Calculated properties

## intermetallic TaV₃Pt₄ (Fmm2, #42)
MS0 results
remark: doubtful: it includes the strain energy of another functional's geometry
ΔE_mix vs. Pmma VPt and Pmma TaPt: -4.344 meV per atom